DFT results

evGW0@r2SCAN gives GaAl4As4Sb (Imm2) a calculated electronic band gap of 1.78 eV.

r2SCAN meta-GGA gives Cu2SnS2Se (Imm2, no. 44) a mass per unit volume of 5.122 g/cc, an average nearest-neighbor distance ⟨dNN⟩ of 2.345 angstrom, a lattice parameter a of 3.942 angstrom, a unit-cell edge length b of 11.68 angstrom, a unit-cell parameter c of 5.478 angstrom and an average Sn-site bond length (4 nearest neighbors) of 2.520 angstrom.

r2SCAN meta-GGA predicts that Ag3Cu (P4/mmm) has a mass per unit volume of 10.16 g/cc, an average nearest-neighbor distance ⟨dNN⟩ of 2.730 angstrom, a lattice parameter a of 2.877 angstrom, a unit-cell parameter c of 7.649 angstrom and an average Ag-site bond length (12 nearest neighbors) of 2.847 angstrom.

WC gives the La-Au-Ag-Zn compound LaAu2AgZn2 (P-3m1, no. 164) a mean density of states in a window of roughly ±0.2 eV centred on EF of 0.503 states/eV per atom.